Calculated properties

When cubic Sr27O26Te [Fm-3m, cubic] is calculated with r²SCAN, the formation energy is -2.86 eV per atom.
When tetragonal AgMg4V3O12 [I-42d, tetragonal] is calculated with r²SCAN, the formation energy is -2.64 eV per atom.
When tetragonal AgZn2AlO4 [I-42m, tetragonal] is calculated with r²SCAN, the formation energy is -1.82 eV per atom.
When orthorhombic TiSn2O4 [Pbam, orthorhombic] is calculated with r2SCAN+rVV10, the formation energy is -2.26 eV per atom.
We ran r²SCAN on tetragonal CsBa2Ac8Al7Ti2Ta2O34 [P4/mmm, tetragonal] and found that its formation energy is -3.49 eV per atom.
When Mg2ZnN2 [Ibca] is calculated with r²SCAN, the formation energy is -0.65 eV per atom.
We ran r²SCAN on TeO3 [Im-3] and found that its formation energy is -0.92 eV per atom. In the lab, TeO3 (R-3c) shows a formation enthalpy of -348 kJ/mol (298 K).
We ran r2SCAN+rVV10 on Sr3Pt2Sb2I [R-3m] and found that its formation energy is -1.29 eV per atom.
When trigonal Na4Mg2Sn6B9N9Se16 [P3m1, trigonal] is calculated with r2SCAN+rVV10, the formation energy is -1.01 eV per atom.
We ran r²SCAN on rhombohedral La2Ir [R-3m, rhombohedral] and found that its formation energy is -0.69 eV per atom.
We ran r²SCAN on orthorhombic NbSiP [Pnma, orthorhombic] and found that its formation energy is -0.68 eV per atom.
When CsAlSe2 [C2/c] is calculated with r²SCAN, the formation energy is -1.40 eV per atom.